Calculated properties

* unsupported 8-cation-layer HfO₂ (110) slab cleaved from the monoclinic P21/c phase, 2 F in place of one O, substitution density 2 per 38 Å² on each surface: r2SCAN+rVV10 (remark: not checked against measurements) average bond length of surface F bonded to 1 cation 1.89 angstrom, average Bader charge q(F) at surface sites with 1 nearest-neighbour cation -0.66 e, mean d(M–F_2c) at the surface 2.12 angstrom, average q_Bader of surface F bound to 2 cations -0.75 e, mean d(M–F_3c) at the surface 2.23 angstrom, average q_Bader of surface F bound to 3 cations -0.77 e
* a free-standing (100) film of 6 cation layers cut from rutile (P42/mnm) SnO2, 2×1 cell, with 2 HF taken up on each face per 30 Å² cell: r2SCAN+rVV10 (remark: not checked against measurements) average bond length of surface F bonded to 1 cation 1.96 angstrom, average Bader charge q(F) at surface sites with 1 nearest-neighbour cation -0.75 e, mean d(M–O_3c) at the surface 2.05 angstrom, average q_Bader of surface O bound to 3 cations -1.30 e, mean d(M–OH) for surface OH bonded to 2 cations 2.08 angstrom, average net charge from Bader analysis of surface OH attached to 2 metal centers -0.60 e
* vacuum-separated ZrO₂ (111) slab containing 5 cation planes and constructed from the nonpolar orthorhombic structure (space group Pbcn), indexing cell 5.0 Å × 5.6 Å × 5.2 Å, HF uptake of 1 per 48 Å² per side: r2SCAN+rVV10 (remark: not checked against measurements; the Pbcn crystal isn't quite a minimum; it may have no barrier to the lower form; only metastable) average bond length of surface F bonded to 1 cation 1.96 angstrom, average Bader charge q(F) at surface sites with 1 nearest-neighbour cation -0.73 e, mean d(M–O_2c) at the surface 1.99 angstrom, average q_Bader of surface O bound to 2 cations -1.26 e, mean d(M–O_3c) at the surface 2.13 angstrom, average q_Bader of surface O bound to 3 cations -1.35 e
* 6-cation-layer α-Al₂O₃(112̄0) slab (corundum, R3̄c) in vacuum, both surfaces with 2 × (2 F in place of one O) per 36 Å² cell each, indexed to a 4.8 Å × 4.8 Å × 13.0 Å cell: r2SCAN+rVV10 (remark: not checked against measurements) average bond length of surface F bonded to 1 cation 1.66 angstrom, average Bader charge q(F) at surface sites with 1 nearest-neighbour cation -0.85 e, mean d(M–F_2c) at the surface 1.81 angstrom, average q_Bader of surface F bound to 2 cations -0.86 e, mean d(M–F_3c) at the surface 1.97 angstrom, average q_Bader of surface F bound to 3 cations -0.89 e
* a free-standing (111) film of 5 cation layers cut from monoclinic (P21/c) Hf0.5Zr0.5O2, Hf and Zr in alternate planes, with 2 × (O replaced by 2 F) on each face per 49 Å² cell: r2SCAN+rVV10 (remark: not checked against measurements) mean bond length of F bound to 1 cation (at the face with the lower vacuum level) 1.91 Å, mean Bader charge of F bound to 1 cation (at the face with the lower vacuum level) -0.69 e, average bond length of 2-fold coordinated F at the surface with the lower vacuum level 2.14 angstrom, Bader charge averaged over F sites bound to 2 cations on the face of lower vacuum level -0.75 e, average bond length of 3-fold coordinated O at the surface with the lower vacuum level 2.12 angstrom, Bader charge averaged over O sites bound to 3 cations on the face of lower vacuum level -1.30 e
* free-standing fluorite-type CeO₂ (Fm-3m) nanosheet with (110) faces and 8 cation layers, 2 F in place of one O, substitution density 2 per 42 Å² on each surface: r2SCAN+rVV10 (remark: not checked against measurements) average bond length of surface F bonded to 1 cation 2.02 angstrom, average Bader charge q(F) at surface sites with 1 nearest-neighbour cation -0.61 e, mean d(M–F_3c) at the surface 2.43 angstrom, average q_Bader of surface F bound to 3 cations -0.76 e, mean d(M–O_3c) at the surface 2.23 angstrom, average q_Bader of surface O bound to 3 cations -1.11 e
* a free-standing (100) film of 8 cation layers cut from rock salt (Fm-3m) MgO, 2×2 cell, with 2 HF taken up on each face per 35 Å² cell: r2SCAN+rVV10 (remark: not checked against measurements) average bond length of surface F bonded to 1 cation 1.89 angstrom, average Bader charge q(F) at surface sites with 1 nearest-neighbour cation -0.85 e, mean d(M–F_5c) at the surface 2.16 angstrom, average q_Bader of surface F bound to 5 cations -0.92 e, mean d(M–O_5c) at the surface 2.07 angstrom, average q_Bader of surface O bound to 5 cations -1.65 e
* freestanding Ga₂O₃ membrane with (010) faces and 10 cation layers, taken from the β polymorph (C2/m), indexing cell 12.2 Å × 3.0 Å × 5.8 Å, HF uptake of 3 per 69 Å² per side: r2SCAN+rVV10 (remark: not checked against measurements) average bond length of surface F bonded to 1 cation 1.77 angstrom, average Bader charge q(F) at surface sites with 1 nearest-neighbour cation -0.73 e, mean d(M–O_2c) at the surface 1.83 angstrom, average q_Bader of surface O bound to 2 cations -1.23 e, mean d(M–O_3c) at the surface 1.91 angstrom, average q_Bader of surface O bound to 3 cations -1.27 e